DFT results

formula	system	method	remark	result
shorted parallel-plate capacitor made of (0001)-oriented WZ AlN and (111)-oriented, titanium-terminated TiN electrodes	8 cation planes thick, rock-salt TiN strained to fit the film, abrupt single-domain model, with 2/3 N added for each outermost cation at its top interface, polarized away from the top interface	r²SCAN+rVV10	not checked against measurements; an electrode reconstructed; sensitive to spin in the reference capacitor	shift of the top interface's electron barrier from the stoichiometric interface's 1.01 eV
ferroelectric Pca2_1 ZrO2(111) film sandwiched between Ru(0001) electrodes under short-circuit conditions	6 cation planes thick, hcp Ru strained to fit the film, abrupt single-domain model, polarization counted from cubic fluorite, with 1/2 O added for each outermost cation at its top interface, polarized toward the top interface	TASK on r²SCAN+rVV10 geometries	not checked against measurements	shift of the top interface's electron barrier from the stoichiometric interface's 0.41 eV
w-Al0.67Sc0.33N(0001) capacitor (Mo(110) electrodes, shorted, V = 0)	8 cation planes thick, ordered alloy with zigzag chains of the rarer cation, bcc Mo strained to fit the film, single domain, with Si in place of all the outermost cations at its top interface, polarized toward the top interface	r²SCAN+rVV10	not checked against measurements	shift of the top interface's electron barrier from the stoichiometric interface's 0.62 eV
a shorted capacitor of polar (Pca21) Hf0.5Zr0.5O2 (001) between Ti-ended TiN(111) electrodes	8 cation planes thick, ordered alloy, rock-salt TiN strained to fit the film, abrupt single-domain model, polarization counted from cubic fluorite, with 1/6 O removed for each outermost cation at its top interface, polarized toward the top interface	PBEsol on r²SCAN+rVV10 geometries	not checked against measurements; a band edge is near the Fermi level in r2SCAN+rVV10, so carriers may spill into the film; electrons in the film probably pin an interface's barrier; the reference film became distorted at an interface	shift of the top interface's electron barrier from the stoichiometric interface's -0.03 eV
shorted BaTiO3-based FeCAP (P4mm phase, (001) orientation) with Pt(001) electrodes	17 cation planes thick, ending in TiO2, fcc Pt strained to fit the film, abrupt single-domain model, with Hf in place of all the outermost cations at its top interface, polarized toward the top interface, reached by spontaneous reversal from the opposite polarity	PBEsol on r²SCAN+rVV10 geometries	not checked against measurements; a band edge may be pinned at the Fermi level; carriers spilled into the film in r2SCAN+rVV10, so barriers and fields reflect a pinned band edge, not the interface in the reference capacitor	shift of the top interface's electron barrier from the stoichiometric interface's (with the stoichiometric capacitor polarized the opposite way) 0.15 eV